Calculated properties

When orthorhombic Hf2CN in Pmmn (under biaxial strain of -2.4% in the (100) plane) is calculated with GGA-PBE, the cell volume per atom is 11.8 Å3/atom.
We ran PET-OMat-S+D3(BJ) (machine-learned potential) on hexagonal WMoSe4 in P-6m2 (under biaxial strain of -0.75% in the (0001) plane) and found that its cell volume per atom is 19.7 Å3/atom.